Calculated properties

formula	symmetry	system	method	result
ZrTaSe2Te2	P-3m1	Nb on the Ta site, 25% Nb-doped	LDA	density of states within about 0.4 eV of the Fermi energy 0.415 states/eV per atom
La3Pd4Zn4	C2/m	-	r2SCAN+D3(BJ)-ATM	density of states within about 0.4 eV of the Fermi energy 0.517 states/eV per atom
MnCoO4	Imma	Fe on the Mn site, 1-in-4 replacement	r2SCAN+rVV10	density of states within about 0.4 eV of the Fermi energy 0.312 states/eV per atom; spin polarization near the Fermi level -78.55 %; net μ_spin per cell 15 μ_B; largest atomic spin magnetic moment 2.643 μ_B
Ca2LaIr	Pnma	-	SCAN+rVV10	density of states within about 0.4 eV of the Fermi energy 0.767 states/eV per atom